At the r2SCAN level, IrPSe (Pca21) shows a C11 of 407 GPa, a C12 of 75.8 GPa, a C13 of 76.1 GPa, a C22 of 375 GPa, a C23 of 74.3 GPa and a C33 of 414 GPa.
At the HSE06 with spin–orbit coupling level, n-type carriers in Ca4 Fe3 H22 Mg4 (P-43m) shows a largest ratio of power factor to scattering time at 300 K with a thermopower of at least 100 μV/K in magnitude of 12 ×10¹⁰ W/(m K² s).
According to r2SCAN with spin–orbit coupling, electrons in CaAg2V4O12 (P4/nbm) (remark: The electrons are so heavy that they may hop rather than move in bands, which the calculation assumes) has a thermopower S with 1e+18 carriers/cm³ at 300 K of -723 uV/K, a thermopower S with 1e+19 carriers/cm³ at 300 K of -524 uV/K, a thermopower S with 1e+20 carriers/cm³ at 300 K of -326 uV/K and a thermopower S with 1e+21 carriers/cm³ at 300 K of -128 uV/K.
At the HSE06 with spin–orbit coupling level, p-type transport in B1 Rh3 Zr1 (Pm-3m) shows a largest ratio of power factor to scattering time at 600 K with a thermopower of at least 100 μV/K in magnitude of 42 ×10¹⁰ W/(m K² s).
According to r2SCAN, Mg1 Te2 Zn1 (P3m1) has an ordinary refractive index of 2.518 and a refractive index nc (E ∥ c) of 2.483.
According to r2SCAN and r2SCAN+rVV10, Ag2CdI4 (I-42m) has a static dielectric constant κ of 6.4.
At the r2SCAN level, La4 N2 S3 (C2/c) (for T = 300 K) shows a lattice thermal conductivity κL in the a direction of 1.8 W/mK, a phonon thermal conductivity along b of 1.9 W/mK and a lattice thermal conductivity along the c axis of 1.8 W/mK.
According to HSE06, Cr1 O6 Sn1 Sr2 (C2/m) has an ε_inf of 4.75, a n of 2.18, a birefringence Δn of 0.130, a normal-incidence reflectance below the band gap of 0.138 and an electronic polarizability αe of 16.2 Å³ per formula unit.
According to r2SCAN with spin–orbit coupling, holes in AgZnRhF6 (P-31c) (remark: The holes are so heavy that they may hop rather than move in bands, which the calculation assumes) has a thermopower S with 1e+18 carriers/cm³ at 900 K of 851 uV/K, a thermopower S with 1e+19 carriers/cm³ at 900 K of 653 uV/K, a thermopower S with 1e+20 carriers/cm³ at 900 K of 454 uV/K and a thermopower S with 1e+21 carriers/cm³ at 900 K of 257 uV/K.
According to r2SCAN, Cu1 La2 O12 Se4 (P21/c) has an rms vibrational amplitude of La in the a direction at 298 K of 0.106 Å, a square root of the b-axis mean-square displacement of La at 298 K of 0.082 Å, a La c-axis RMS displacement at 298 K of 0.081 Å, an rms vibrational amplitude of Cu in the a direction at 298 K of 0.120 Å, a square root of the b-axis mean-square displacement of Cu at 298 K of 0.169 Å and a Cu c-axis RMS displacement at 298 K of 0.094 Å.
According to r2SCAN, Ce2 N2 Se1 (P-3m1) has a gravimetric heat capacity at constant volume (298 K) of 0.280 kJ/(kg K).
At the HSE06 with spin–orbit coupling level, n-type carriers in Mg2 Se1 Te1 (I-42d) shows a largest ratio of power factor to scattering time at 300 K with a thermopower of at least 100 μV/K in magnitude of 1.8 ×10¹⁰ W/(m K² s) and a largest ratio of power factor to scattering time at 600 K with a thermopower of at least 100 μV/K in magnitude of 5.7 ×10¹⁰ W/(m K² s).